- H2O* → OH* + H* on acac-precovered Ru(10-15) (1.8 acac/nm²), 1.69 nm² cell, acac: acetylacetonate: RPBE//rev-vdW-DF2 (remark: any barrier to entering the layer is left out) apparent activation barrier, referenced to the gas-phase reactant 0.48 eV